Computed values

Q: What does r2SCAN+rVV10 give for a film of Ag(001) on WO3(−101)?
A: The spacing is 1.78 Å.

Q: What does r2SCAN+rVV10 with HSE06 band edges give for a Ti2AlC(0001) [P6_3/mmc] contact on KHgF3(110) [Pm-3m] (remark: this method failed a lab check: a barrier's change between two metals on one substrate)?
A: The electron barrier is -0.29 eV and the hole barrier is 2.45 eV.

Q: What does r2SCAN with HSE06 band edges give for the 6H-SiC(0001)–PdCoO2 interface (remark: this method failed its lab check)?
A: The electron barrier is 1.73 eV and the hole barrier is 1.18 eV.

Q: What does r2SCAN+rVV10 give for MoB(001) [I4_1/amd] grown on SrNiF6(11-20) [R-3m] (remark: this method failed a lab check: work of separation)?
A: The work of separation is 2.09 J/m².

Q: What does HSE06 give for Sn_Ge or Sn_Si substitutional defect at the NiSi0.5Ge0.5(010)/Si0.5Ge0.5(001) interface (at a coverage of 1.62 × 10¹⁴ atoms cm⁻²) (remark: an idealized interface; the same calculation in r2SCAN failed its lab check)?
A: The segregation energy (from the interior of Si0.5Ge0.5) is -0.37 eV, the segregation energy (from the interior of NiSi0.5Ge0.5) is -0.33 eV, the partition energy (inside NiSi0.5Ge0.5 less inside Si0.5Ge0.5) is -0.04 eV and the shift of the electron barrier (doped less clean) is -0.04 eV.

Q: What does r2SCAN give for Al_Ge or Al_Si substitutional defect at the PtSi(110)/Si0.5Ge0.5(111) interface (at a coverage of 0.63 × 10¹⁴ atoms cm⁻²) (remark: an idealized interface; this method failed its lab check)?
A: The segregation energy (from the interior of Si0.5Ge0.5) is -1.61 eV and the segregation energy (from the interior of PtSi) is 0.08 eV.

Q: What does r2SCAN+rVV10 give for P4/mmm CoPt(101) on P-3m1 Mg3Sb2(0001)?
A: The shortest distance across is 2.60 Å and the interface dipole is 2.51 eV.

Q: What does r2SCAN give for Zr3Cu4Si2 on Si(111)?
A: The interface energy is 0.53 J/m².